Simulation summary

* Mn3Ag2O8 in R-3m: r2SCAN+U formation energy -1.30 eV per atom